Computed values

| compound | system | theory | remark | result |
|---|---|---|---|---|
| Cl-terminated Si(100)-(2×1) (one Cl per dimer atom) | one impact of a neutral 50 eV Ar atom, incident along the normal, on a line that passes 0.51 Å from Cl 1.9 Å above the top and 0.27 Å from Si at the top, slab at 0 K | PBEsol on r2SCAN geometries | not checked against measurements; one trajectory, not a mean | permanent energy change of the relaxed substrate and any sputtered or scattered species at rest, referenced to the unbombarded substrate and free projectile 5.38 eV |
| bare (111) face of Cu | one impact of a neutral 75 eV Ar atom, normal impact on a slab at 0 K, aimed 0.1 Å away from the topmost Cu, with a top Cu atom 0.10 Å off the incident axis and another Cu, 2.1 Å deep, 1.36 Å off it | r2SCAN+rVV10 on r2SCAN geometries | not checked against measurements; the pseudopotentials make the closest collision's repulsion too high; a longer run might end differently; one trajectory, not a mean | permanent energy change of the relaxed substrate and any sputtered or scattered species at rest, referenced to the unbombarded substrate and free projectile 1.71 eV |
| fluorinated monoclinic HfO2(-111), with 18.3 F per nm² | one impact of a neutral 25 eV Ar atom, incident along the normal, aimed at a point 0.1 Å from the highest Hf atom, on a line that passes 0.54 Å from F 1.8 Å above the top and 0.10 Å from Hf at the top, slab at 0 K | r2SCAN+rVV10 on r2SCAN geometries | not checked against measurements; one trajectory, not a mean | permanent energy change of the relaxed substrate and any sputtered or scattered species at rest, referenced to the unbombarded substrate and free projectile 1.26 eV |
| rearranged form of amorphous SiO2 with F | one impact of a neutral 5 eV F atom, incident along the normal, aimed at a point 0.1 Å from the highest Si atom, on a line that passes 0.89 Å from F 0.8 Å above the top and 0.10 Å from Si 0.4 Å below the top, slab at 0 K | PBEsol on r2SCAN geometries | not checked against measurements; one trajectory, not a mean; a learned potential made the glass | lasting energy change (of the relaxed slab holding the F and whatever left it, at rest, over the untouched slab and the free projectile) -1.33 eV |
| bare (100) face of W | one impact of a neutral 15 eV He atom, incident along the normal, on a line that passes 1.81 Å from W at the top and 1.89 Å from W at the top, slab at 0 K | r2SCAN | not checked against measurements; one trajectory, not a mean | lasting energy change (of the relaxed slab holding the He and whatever left it, at rest, over the untouched slab and the free projectile) 5.74 eV |